{"formula": "CuHTe", "sg": "P-1, #2", "xc": "r2SCAN+rVV10", "VLT (10 nm film) [%]": 71}
{"formula": "AuAsTe", "sg": "Ima2, #46", "xc": "r2SCAN+rVV10", "VLT (10 nm film) [%]": 28}
{"formula": "LaTe2S", "sg": "Cmcm, #63", "xc": "r2SCAN+rVV10", "VLT (10 nm film) [%]": 52}
{"formula": "CuPdMgSr", "sg": "R3m, #160", "xc": "r2SCAN meta-GGA", "VLT (10 nm film) [%]": 47}